First-principles data

Compound	Space group	Method	Excess enthalpy over a mechanical mixture of P2/m MgSc2HfN4 and P2/m MgAl2HfN4 [meV per atom]
MgScAlHfN4	P2/m, monoclinic	RPA@r2SCAN	59.51